DFT results

With r2SCAN, we obtain for Mg2IrIn3 (P63/mmc) a field gradient Vzz (Ir) of -7.86 ×10²¹ V/m² and a field gradient's asymmetry (Ir) of 0.00.